{"formula": "monoclinic NaBeZn3P3", "sg": "Cm", "xc": "PBEsol", "mixing enthalpy with respect to R-3m NaBe4P3 and R-3m NaZn4P3 [meV/atom]": 34.03}